We ran DFT-PBEsol on the (110) surface plane of WMoN2 (tungsten molybdenum nitride) (Pmm2) (5.0 Å thick film) and found that its theoretical bandgap energy is 0.0 eV. We ran HSE06@PBE on the Ga2AlAs2Sb(100) surface (I-4m2) (8.4 Å thick film) and found that its theoretical bandgap energy is 1.4 eV. In the lab, bulk Co3B (Pnma) shows a band gap of 0 eV (a metal, no gap). We ran DFT-PBEsol on the tricobalt boride(001) surface (Pnma) (4.3 Å thick film) and found that its theoretical bandgap energy is 0.0 eV. Measurements on HgTe (F-43m) find a band gap of 0.0 eV (300 K). When coloradoite (mercury telluride) is calculated with PBE0, the theoretical bandgap energy is 0.0 eV. When Y2O3 (Ia-3) is measured, the band gap is 5.6 eV (approximate value). We ran DFT-r2SCAN on Y2O3 (R-3c) and found that its theoretical bandgap energy is 5.1 eV. We ran DFT-PBE on the lithium hexafluorostannate(10-10) surface (P-31m) (17.5 Å thick film) and found that its theoretical bandgap energy is 5.1 eV. When the (10-10) surface plane of TiReSi (titanium rhenium silicide) (P-62m) (13.8 Å thick film) is calculated with DFT-r2SCAN, the theoretical bandgap energy is 0.0 eV. We ran PBE0@PBE on Hf3ZrS8 (hafnium zirconium sulfide) (P-3m1) and found that its theoretical bandgap energy is 2.3 eV. When GeSb2Se4 (R3m) is calculated with DFT (LDA), the theoretical bandgap energy is 0.2 eV. In the lab, bulk Ga0.5In0.5Sb (alloy, F-43m) shows a band gap of 0.43 eV. We ran DFT-HSE06 on the (11-20) surface plane of InGaSb2 (indium gallium antimonide) (P3m1) (8.9 Å thick film) and found that its theoretical bandgap energy is 1.5 eV. When the (010) surface of HfTaCrN3 (Imm2) (8.7 Å film) is calculated with DFT-PBEsol, the theoretical bandgap energy is 0.0 eV. As measured, bulk Pt (Fm-3m) has a band gap of 0 eV (a metal, no gap). We ran DFT-PBEsol on the platinum(001) surface (Fm-3m) (3.9 Å thick film) and found that its theoretical bandgap energy is 0.0 eV.